Task: estimate the TASK result for Zr-on-Si substitution near the interface between an orthorhombic Hf₀.₅Zr₀.₅O₂(100) overlayer and amorphous SiO₂ (at a depth of 1.1 Å in amorphous SiO₂ from interface 1, 4-fold coordinated by O) (remark: one site in one model; a metastable level in HSE06; the same calculation in HSE06 missed its lab check).
Answer: (+1/0) charge transition level above the VBM of orthorhombic Hf₀.₅Zr₀.₅O₂ 0.09 eV